Computed values

We ran HSE06 + SOC on conduction-band electrons in α-Sn2P2O7 and found that its peak τ-scaled power factor σS²/τ at 300 K under the constraint abs(S) ≥ 100 μV K⁻¹ is 8.4 ×10¹⁰ W/(m K² s).